DFT results

crystal	symmetry	system	theory	surface energy per unit area [J/m²]
monoclinic hafnium oxide	P2₁/c	(0 0 1) surface, 7.8 Å film	SevenNet-0 (machine-learned potential)	1.29